Simulation summary

According to rev-vdW-DF2, CHCHCHCHCH adsorbed on Rh(111) precovered with 3.0 I per nm² (1.01 nm² cell) has a nearest-neighbour C_ads–Rh_surf distance of 2.01 Å and a longest C-C bond length in the adsorbate of 1.46 Å.